Simulation summary

Task: estimate the B3LYP-D4/C-PCM result for the third transition state in the aqueous cleavage of the Si-N bond of Si(NH2)2(OH)-N(SiH3)2 (a cluster model of silicon nitride) by two HF (3 further explicit waters, etchant at 1 mol/L, its parts already together, associative path; at this point: Si-F forms).
Answer: interatomic distance r(Si-N) for the bond to the departing group 1.746 angstrom, magnitude of the imaginary wavenumber 88 cm⁻¹, internuclear distance of the nascent Si–F bond 2.652 angstrom and angle θ between the incipient bond and the bond to the leaving group (LG) 172 degrees

Task: estimate the B3LYP-D4/C-PCM result for the first intermediate in the aqueous cleavage of the Si-N bond of Si(OSiH3)(NH2)2-NHSiH3 (a cluster model of silicon oxynitride) by H2PO4⁻ (3 further explicit waters, etchant at 1 mol/L, associative path; at this point: adduct).
Answer: interatomic distance r(Si-N) for the bond to the departing group 1.733 angstrom

Q: What does B3LYP-D4/C-PCM give for the second TS of Si-N bond scission by HF in aqueous solution (SiF3-NHSiH3 cluster model of silicon nitride) (1 further explicit water, etchant at 1 mol/L, associative path; at this point: H transfer)?
A: The interatomic distance r(Si-N) for the bond to the departing group is 1.735 angstrom and the magnitude of the imaginary wavenumber is 188 cm⁻¹.

Q: What does B3LYP-D4/C-PCM give for the second transition state in the aqueous cleavage of the Si-N bond of Si(OSiH3)2(NH2)-NHSiH3 (a cluster model of silicon oxynitride) by F⁻ with NH4⁺ (3 further explicit waters, etchant at 1 mol/L, its parts already together, associative path; at this point: H transfer)?
A: The interatomic distance r(Si-N) for the bond to the departing group is 1.723 angstrom and the magnitude of the imaginary wavenumber is 1067 cm⁻¹.